Calculations on an O vacancy with added 2 H (charge +4; 5.5 Å into the amorphous InGaZnO4 from the interface; nearest its centre are H at 1.5 Å, O at 1.9 Å and Ga at 1.9 Å) in a stack of amorphous HfO2/amorphous InGaZnO4 heterostructure with PBEsol on HSE06 geometries (remark: atoms' shifts narrowly missed their lab check; one small model of the interface; includes a wider rearrangement of the stack; atoms move off their sites; the passivant doesn't stay bonded at the defect) yield an initial-state O 1s binding-energy shift caused by the defect (one atom 5.1 Å from the defect's centre) of 0.57 eV and an initial-state Ga 2p binding-energy shift caused by the defect (one atom 5.2 Å from the defect's centre) of 0.19 eV. Calculations on interstitial H (1.8 Å into the orthorhombic Hf0.5Zr0.5O2 from the electrode's outer plane that the polarization points towards; nearest its centre are H at 0.0 Å, Ti at 1.8 Å and Zr at 2.0 Å) in a stack of o-phase Hf0.5Zr0.5O2 MIM stack with TiN(111) as both electrodes with PBEsol on r²SCAN geometries (remark: atoms' shifts narrowly missed their lab check; one small model of the interface; the stack's own moments are left out) yield an initial-state O 1s binding-energy shift caused by the defect (one atom 3.0 Å from the defect's centre, the lower in value of 2 sorts there) of -0.59 eV, an initial-state O 1s binding-energy shift caused by the defect (one atom 3.0 Å from the defect's centre, the higher in value of 2 sorts there) of 0.00 eV, an initial-state Ti 2p binding-energy shift caused by the defect (one atom 3.1 Å from the defect's centre) of 0.12 eV, an initial-state N 1s binding-energy shift caused by the defect (one atom 3.1 Å from the defect's centre) of 0.00 eV, an initial-state Ti 2p binding-energy shift caused by the defect (one atom 3.3 Å from the defect's centre) of -0.39 eV and an initial-state Hf 4f binding-energy shift caused by the defect (one atom 3.4 Å from the defect's centre) of -0.11 eV. Calculations on an O vacancy with added H (charge +3; 0.9 Å into the amorphous HfO2 from the interface; nearest its centre are H at 0.0 Å, O at 1.0 Å and Se at 2.6 Å) in a stack of amorphous HfO2 on monolayer WSe2 with PBEsol on HSE06+D3(BJ) geometries (remark: atoms' shifts narrowly missed their lab check; one small model of the interface; includes a wider rearrangement of the stack; an unsure alignment; atoms move off their sites; the passivant doesn't stay bonded at the defect) yield an initial-state O 1s binding-energy shift caused by the defect (one atom 1.0 Å from the defect's centre) of 1.90 eV, an initial-state Se 3d binding-energy shift caused by the defect (one atom 2.6 Å from the defect's centre) of 0.42 eV, an initial-state Hf 4f binding-energy shift caused by the defect (one atom 2.8 Å from the defect's centre, the lower in value of 2 sorts there) of 0.66 eV, an initial-state Hf 4f binding-energy shift caused by the defect (one atom 2.8 Å from the defect's centre, the higher in value of 2 sorts there) of 0.86 eV, an initial-state O 1s binding-energy shift caused by the defect (one atom 2.8 Å from the defect's centre) of 0.41 eV and an initial-state O 1s binding-energy shift caused by the defect (one atom 3.5 Å from the defect's centre, the lower in value of 2 sorts there) of 0.12 eV. Calculations on an O vacancy with added 2 Cl (charge 0; 0.9 Å into the amorphous InGaZnO4 from the interface; nearest its centre are Al at 1.3 Å, O at 1.3 Å and O at 1.9 Å) in a stack of amorphous Al2O3 on amorphous InGaZnO4 with PBEsol on HSE06 geometries (remark: atoms' shifts narrowly missed their lab check; one small model of the interface; includes a wider rearrangement of the stack) yield an initial-state O 1s binding-energy shift caused by the defect (one atom 6.0 Å from the defect's centre) of -0.05 eV. Calculations on interstitial H (charge +1; 1.2 Å into the amorphous Al2O3 from the interface at the Si face (0001) of 4H-SiC; nearest its centre are H at 0.0 Å, O at 1.0 Å and Si at 2.3 Å) in a stack of Al2O3 on a 4H-SiC(0001) substrate with PBEsol on HSE06 geometries (remark: atoms' shifts narrowly missed their lab check; one small model of the interface) yield an initial-state O 1s binding-energy shift caused by the defect (one atom 3.3 Å from the defect's centre, the lower in value of 2 sorts there) of 0.33 eV, an initial-state O 1s binding-energy shift caused by the defect (one atom 3.3 Å from the defect's centre, the higher in value of 2 sorts there) of 0.48 eV, an initial-state Si 2p binding-energy shift caused by the defect (one atom 3.3 Å from the defect's centre) of 0.37 eV and an initial-state Al 2p binding-energy shift caused by the defect (one atom 3.4 Å from the defect's centre) of 0.21 eV. Calculations on an O vacancy (charge 0; 6.6 Å into the amorphous HfO2 from the interface; nearest its centre are Hf at 1.6 Å, Hf at 2.0 Å and Hf at 2.4 Å) in a stack of HfO2 on Si(001) with PBEsol on HSE06 geometries (remark: atoms' shifts narrowly missed their lab check; one small model of the interface) yield an initial-state O 1s binding-energy shift caused by the defect (mean over 3 atoms 2.9 Å from the defect's centre) of 0.15 eV, an initial-state O 1s binding-energy shift caused by the defect (one atom 3.0 Å from the defect's centre) of 0.05 eV, an initial-state O 1s binding-energy shift caused by the defect (one atom 3.1 Å from the defect's centre) of 0.02 eV, an initial-state O 1s binding-energy shift caused by the defect (one atom 3.2 Å from the defect's centre) of -0.03 eV, an initial-state O 1s binding-energy shift caused by the defect (one atom 3.3 Å from the defect's centre) of -0.01 eV and an initial-state Hf 4f binding-energy shift caused by the defect (one atom 3.5 Å from the defect's centre) of 0.02 eV. With PBEsol on HSE06 geometries, we obtain for an O vacancy with added 2 H (charge +4; 2.0 Å into the amorphous Al2O3 from the interface; nearest its centre are O at 1.2 Å, H at 1.7 Å and Al at 1.8 Å) in a stack of amorphous Al2O3 on amorphous SiO2 (remark: atoms' shifts narrowly missed their lab check; one small model of the interface; includes a wider rearrangement of the stack; an unsure alignment; atoms move off their sites; the passivant doesn't stay bonded at the defect) an initial-state O 1s binding-energy shift caused by the defect (one atom 2.7 Å from the defect's centre) of 2.14 eV, an initial-state O 1s binding-energy shift caused by the defect (one atom 3.0 Å from the defect's centre) of 3.64 eV, an initial-state Al 2p binding-energy shift caused by the defect (one atom 3.1 Å from the defect's centre) of 3.45 eV, an initial-state O 1s binding-energy shift caused by the defect (one atom 3.3 Å from the defect's centre) of 2.49 eV, an initial-state Al 2p binding-energy shift caused by the defect (one atom 3.3 Å from the defect's centre) of 1.99 eV and an initial-state Si 2p binding-energy shift caused by the defect (one atom 3.3 Å from the defect's centre) of 3.19 eV. Calculations on an O vacancy (charge 0; 2.2 Å into the amorphous SiO2 from the Si/SiO2 interface at the channel's upper face; nearest its centre are Si at 1.2 Å, Si at 1.4 Å and O at 2.2 Å) in a stack of ZrO2-on-SiO2 dielectric stack on the (001) surface of silicon with PBEsol on HSE06 geometries (remark: atoms' shifts narrowly missed their lab check; one small model of the interface) yield an initial-state O 1s binding-energy shift caused by the defect (one atom 3.9 Å from the defect's centre) of 0.00 eV. With PBEsol on r²SCAN geometries, we obtain for a W vacancy (in the electrode's outer plane; nearest its centre are O at 2.1 Å, O at 2.5 Å and W at 2.7 Å) in a stack of amorphous SiO2 layer between (110)-oriented tungsten electrodes with an additional 1.8 oxygen atoms per square nanometre (remark: atoms' shifts narrowly missed their lab check; one small model of the interface; the stack has a lower, rebuilt form) an initial-state O 1s binding-energy shift caused by the defect (one atom 3.8 Å from the defect's centre) of 0.02 eV and an initial-state O 1s binding-energy shift caused by the defect (one atom 4.0 Å from the defect's centre) of -0.14 eV. With PBEsol on HSE06 geometries, we obtain for an O vacancy (charge +2; 4.8 Å into the amorphous HfO2 from the SiO2/HfO2 interface nearest the channel's upper face; nearest its centre are O at 1.7 Å, Hf at 1.9 Å and O at 2.3 Å) in a stack of HfO2/SiO2 on Si(110) (remark: atoms' shifts narrowly missed their lab check; one small model of the interface; includes a wider rearrangement of the stack) an initial-state O 1s binding-energy shift caused by the defect (one atom 3.3 Å from the defect's centre) of 0.35 eV, an initial-state O 1s binding-energy shift caused by the defect (one atom 3.4 Å from the defect's centre) of 0.38 eV, an initial-state Hf 4f binding-energy shift caused by the defect (one atom 3.4 Å from the defect's centre, the 3rd highest in value of 3 sorts there) of 0.00 eV, an initial-state Hf 4f binding-energy shift caused by the defect (one atom 3.4 Å from the defect's centre, the 2nd highest in value of 3 sorts there) of 0.46 eV and an initial-state Hf 4f binding-energy shift caused by the defect (one atom 3.4 Å from the defect's centre, the highest in value of 3 sorts there) of 0.71 eV. With PBEsol on HSE06 geometries, we obtain for interstitial H (charge -1; 2.5 Å into the amorphous SiO2 from the interface; nearest its centre are H at 0.0 Å, Si at 1.4 Å and O at 2.3 Å) in a stack of amorphous ZrO2 on amorphous SiO2 (remark: atoms' shifts narrowly missed their lab check; one small model of the interface) an initial-state O 1s binding-energy shift caused by the defect (one atom 3.4 Å from the defect's centre) of -0.05 eV, an initial-state O 1s binding-energy shift caused by the defect (one atom 3.7 Å from the defect's centre) of -0.04 eV and an initial-state O 1s binding-energy shift caused by the defect (one atom 3.8 Å from the defect's centre) of -0.31 eV. With PBEsol on HSE06 geometries, we obtain for an O vacancy with added 2 H (charge 0; 0.3 Å into the amorphous SiO2 from the interface; nearest its centre are H at 1.4 Å, O at 1.5 Å and O at 1.8 Å) in a stack of orthorhombic Hf0.5Zr0.5O2(100) slab supported on non-crystalline SiO2 (remark: atoms' shifts narrowly missed their lab check; one small model of the interface; the alloy is an ordered stand-in; atoms move off their sites) an initial-state O 1s binding-energy shift caused by the defect (one atom 4.1 Å from the defect's centre) of 0.10 eV, an initial-state O 1s binding-energy shift caused by the defect (one atom 4.3 Å from the defect's centre) of -0.16 eV, an initial-state Si 2p binding-energy shift caused by the defect (one atom 4.4 Å from the defect's centre) of 0.17 eV, an initial-state O 1s binding-energy shift caused by the defect (one atom 4.5 Å from the defect's centre, the lower in value of 2 sorts there) of 0.05 eV, an initial-state O 1s binding-energy shift caused by the defect (one atom 4.5 Å from the defect's centre, the higher in value of 2 sorts there) of 0.35 eV and an initial-state Si 2p binding-energy shift caused by the defect (one atom 5.2 Å from the defect's centre) of 0.16 eV. Calculations on an O vacancy (charge 0; 5.6 Å into the amorphous ZrO2 from the interface; nearest its centre are Zr at 2.3 Å, O at 2.3 Å and Zr at 2.3 Å) in a stack of amorphous ZrO2/amorphous Al2O3 heterostructure with PBEsol on HSE06 geometries (remark: atoms' shifts narrowly missed their lab check; one small model of the interface) yield an initial-state O 1s binding-energy shift caused by the defect (one atom 3.3 Å from the defect's centre, the higher in value of 2 sorts there) of 0.06 eV, an initial-state O 1s binding-energy shift caused by the defect (one atom 3.5 Å from the defect's centre, the lower in value of 2 sorts there) of -0.07 eV, an initial-state O 1s binding-energy shift caused by the defect (one atom 3.5 Å from the defect's centre, the higher in value of 2 sorts there) of 0.03 eV, an initial-state Zr 3d binding-energy shift caused by the defect (one atom 3.6 Å from the defect's centre) of -0.01 eV and an initial-state O 1s binding-energy shift caused by the defect (one atom 3.6 Å from the defect's centre) of 0.00 eV. Calculations on an O vacancy with added F (charge +1; 5.5 Å into the amorphous HfO2 from the interface; nearest its centre are F at 0.0 Å, Hf at 2.1 Å and Hf at 2.1 Å) in a stack of amorphous HfO2/amorphous In2O3 heterostructure with PBEsol on HSE06 geometries (remark: atoms' shifts narrowly missed their lab check; one small model of the interface) yield an initial-state O 1s binding-energy shift caused by the defect (one atom 3.4 Å from the defect's centre) of 0.11 eV, an initial-state O 1s binding-energy shift caused by the defect (one atom 3.5 Å from the defect's centre) of 0.12 eV and an initial-state O 1s binding-energy shift caused by the defect (one atom 3.6 Å from the defect's centre) of 0.16 eV. With PBEsol on HSE06 geometries, we obtain for N on O's site with added H (charge 0; 4.9 Å into the amorphous InGa3Zn2O8 from the interface; nearest its centre are Zn at 0.8 Å, O at 1.5 Å and H at 2.1 Å) in a stack of amorphous HfO2 on amorphous InGa3Zn2O8 (remark: atoms' shifts narrowly missed their lab check; one small model of the interface; includes a wider rearrangement of the stack) an initial-state O 1s binding-energy shift caused by the defect (one atom 4.0 Å from the defect's centre) of -0.02 eV, an initial-state Ga 2p binding-energy shift caused by the defect (one atom 4.3 Å from the defect's centre) of -0.11 eV, an initial-state O 1s binding-energy shift caused by the defect (one atom 4.7 Å from the defect's centre) of -0.01 eV and an initial-state O 1s binding-energy shift caused by the defect (one atom 5.2 Å from the defect's centre) of -0.25 eV. Calculations on an O vacancy (charge +2; 0.7 Å into the monoclinic HfO2 from the interface; nearest its centre are O at 2.1 Å, Hf at 2.1 Å and Hf at 2.2 Å) in a stack of monoclinic HfO2(001) on amorphous SiO2 with PBEsol on HSE06 geometries (remark: atoms' shifts narrowly missed their lab check; one small model of the interface) yield an initial-state O 1s binding-energy shift caused by the defect (one atom 3.1 Å from the defect's centre) of 0.53 eV, an initial-state O 1s binding-energy shift caused by the defect (one atom 3.4 Å from the defect's centre, the lower in value of 2 sorts there) of 0.56 eV, an initial-state O 1s binding-energy shift caused by the defect (one atom 3.4 Å from the defect's centre, the higher in value of 2 sorts there) of 0.62 eV, an initial-state Hf 4f binding-energy shift caused by the defect (one atom 3.6 Å from the defect's centre) of 0.63 eV and an initial-state O 1s binding-energy shift caused by the defect (one atom 3.7 Å from the defect's centre) of 0.65 eV.